reaction RuCp2* → Ru(Cp)* + (Cp)* on Ru(0001) precovered with 5.0 O per nm², 1.59 nm² cell
functional: r²SCAN+rVV10//rev-vdW-DF2
remark: the same calculation in rev-vdW-DF2 missed its lab check on clean surfaces' barriers; DFT didn't follow the whole path
ETS − EIS, with the adsorbed reactant as initial state: 1.44 eV
apparent activation energy relative to the gas-phase reactant: 0.13 eV

SiO(ads) → O(ads) + Si(ads) on Mo(110) with 10.7 O atoms per nm² preadsorbed, 1.12 nm² cell
functional: rev-vdW-DF2
remark: this method missed its lab check on clean surfaces' barriers; the layer has a lower arrangement that the search missed; the saddle has no imaginary mode on a rigid slab; the layer rearranges into a higher form than its reference, and a lower one may exist
ETS − EIS, with the adsorbed reactant as initial state: 0.70 eV
activation barrier for the back reaction starting from separately adsorbed products: 1.04 eV
ΔEa,app (covered − clean), with gas-phase reference states: 1.19 eV

dissociation of adsorbed CH3CH2CHC into adsorbed CH3CHCHC and adsorbed H on the Si-terminated (021) surface of C49-TiSi2 (indexed with a < c < b)
functional: rev-vdW-DF2
remark: this method missed its lab check
ETS − EIS, with the adsorbed reactant as initial state: 0.86 eV

the reaction NCCN* → 2 CN* on Rh(211)
functional: r²SCAN+rVV10//rev-vdW-DF2
remark: the same calculation in rev-vdW-DF2 missed its lab check; the slab's lower magnetic state isn't used
ETS − EIS, with the adsorbed reactant as initial state: 0.29 eV

reaction C2* → 2 C* on N-terminated ε-TaN(10-11)
functional: rev-vdW-DF2
remark: this method missed its lab check; a much lower path may exist
ETS − EIS, with the adsorbed reactant as initial state: 3.37 eV

dissociation of adsorbed SiCl2 into adsorbed SiCl and an adsorbed Cl atom on Si-terminated IrSi(011) (axes b < a < c)
functional: RPBE//rev-vdW-DF2
ETS − EIS, with the adsorbed reactant as initial state: 0.28 eV
apparent activation energy relative to the gas-phase reactant: -1.97 eV

Mo–O bond cleavage (MoO* → Mo* + O*) on the Si termination of hexagonal MoSi2(10-11)
functional: RPBE//rev-vdW-DF2
remark: the saddle has no imaginary mode on a rigid slab; the barrier may be far too high, as the path may not begin at the reactant's lowest pose
ETS − EIS, with the adsorbed reactant as initial state: 0.84 eV

N–Si bond cleavage in adsorbed SiN, leaving N* and Si*, on tetragonal WSi2(112) with Si termination
functional: RPBE//rev-vdW-DF2
remark: the surface itself rearranges; the saddle has no imaginary mode on a rigid slab
ETS − EIS, with the adsorbed reactant as initial state: 0.49 eV

bond scission of adsorbed COOH that gives COH* and O* on iridium (111)
functional: RPBE//rev-vdW-DF2
ETS − EIS, with the adsorbed reactant as initial state: 1.90 eV

Al(CH3)2* dissociation into Al(CH3)* and CH3* on the Al-terminated θ-CuAl2(001) surface
functional: RPBE//rev-vdW-DF2
ETS − EIS, with the adsorbed reactant as initial state: 0.05 eV

reaction AlH(N(CH3)3)* → Al(N(CH3)3)* + H* on Al-terminated Al3Ti(110)
functional: RPBE//rev-vdW-DF2
remark: the saddle has no imaginary mode on a rigid slab
ETS − EIS, with the adsorbed reactant as initial state: 0.50 eV

Ti(NH2)I4* dissociation into TiI4* and NH2* on the N/Ti-terminated TiN(100) surface
functional: RPBE//rev-vdW-DF2
ETS − EIS, with the adsorbed reactant as initial state: 1.12 eV